Compound & Symmetry & Functional & Theoretical density [g/cm³] & Signed distance to the hull of all other phases (positive above) [meV/atom] & Cohesive energy Ec [eV/atom] \\
\hline
NaFe(CN2)2 & Pnnm & DFT (r2SCAN) & 2.87 & 48 & 5.19 \\
LiCu2VO4 & Pc & DFT (r2SCAN) & 4.67 & 32 & 4.92 \\